{"compound": "Sn4PbTe5", "space_group": "I4/mmm, #139", "system": "+3% uniaxial strain along [100]", "method": "PBE", "volume per atom [Å³ per atom]": 34}
{"compound": "GeSi11C2", "space_group": "R3m, #160", "system": "-2.4% biaxial strain in the (0001) plane", "method": "PET-OMat-S (machine-learned potential)", "volume per atom [Å³ per atom]": 17}